1. GaSb/In₀.₃₇₅Al₀.₂₅Ga₀.₃₇₅As₀.₂₅Sb₀.₇₅ heterostructure (substrate: InAs₀.₈₇₅P₀.₁₂₅(001)): HSE06+SOC barrier height for electrons going from GaSb to In₀.₃₇₅Al₀.₂₅Ga₀.₃₇₅As₀.₂₅Sb₀.₇₅ -0.097 eV, calculated energy gap of In₀.₃₇₅Al₀.₂₅Ga₀.₃₇₅As₀.₂₅Sb₀.₇₅ 0.696 eV
2. Si/Si₁₋ₓSnₓ (x = 0.125) heterostructure (substrate: Si(001)): HSE06+SOC (remark: the electron barrier from the first layer into the second missed its lab check) barrier height for electrons going from Si to Si₀.₈₇₅Sn₀.₁₂₅ -0.058 eV, barrier height for holes going from Si to Si₀.₈₇₅Sn₀.₁₂₅ -0.424 eV
3. In0.4375Al0.5Ga0.0625P/GaAs on GaAs(001): HSE06+SOC barrier height for electrons going from In₀.₄₃₇₅Al₀.₅Ga₀.₀₆₂₅P to GaAs -0.173 eV
4. InₓAl₁₋ₓAs (x = 0.4375)/AlP₁₋ₓSbₓ (x = 0.5625) heterostructure (substrate: AlAs₀.₅₆₂₅Sb₀.₄₃₇₅(001)): HSE06+SOC (remark: the electron barrier from the first layer into the second and hole barrier from the first layer into the second missed their lab checks) barrier height for electrons going from In₀.₄₃₇₅Al₀.₅₆₂₅As to AlP₀.₄₃₇₅Sb₀.₅₆₂₅ 0.171 eV
5. InₓAl₁₋ₓAs (x = 0.0625)/In₀.₅₆₂₅Al₀.₄₃₇₅As₀.₃₇₅P₀.₆₂₅ heterostructure (substrate: GaAs(110)): HSE06+SOC barrier height for electrons going from In₀.₀₆₂₅Al₀.₉₃₇₅As to In₀.₅₆₂₅Al₀.₄₃₇₅As₀.₃₇₅P₀.₆₂₅ 0.008 eV
6. InP/Al₀.₉₃₇₅Ga₀.₀₆₂₅P₀.₅Sb₀.₅ heterostructure (substrate: InP(001)): HSE06+SOC (remark: the electron barrier from the first layer into the second and hole barrier from the first layer into the second missed their lab checks) barrier height for electrons going from InP to Al₀.₉₃₇₅Ga₀.₀₆₂₅P₀.₅Sb₀.₅ 0.435 eV
7. InₓAl₁₋ₓN (x = 0.25)/AlₓGa₁₋ₓN (x = 0.25) heterostructure (substrate: GaN(101̄0)): HSE06+SOC (remark: the electron barrier from the first layer into the second missed its lab check) barrier height for electrons going from In₀.₂₅Al₀.₇₅N to Al₀.₂₅Ga₀.₇₅N 0.255 eV
8. GaAs₀.₁₈₇₅P₀.₆₂₅Sb₀.₁₈₇₅/Al₀.₄₃₇₅Ga₀.₅₆₂₅P₀.₆₂₅Sb₀.₃₇₅ heterostructure (substrate: GaAs(001)): HSE06+SOC (remark: the electron barrier from the first layer into the second and hole barrier from the first layer into the second missed their lab checks) barrier height for electrons going from GaAs₀.₁₈₇₅P₀.₆₂₅Sb₀.₁₈₇₅ to Al₀.₄₃₇₅Ga₀.₅₆₂₅P₀.₆₂₅Sb₀.₃₇₅ -0.110 eV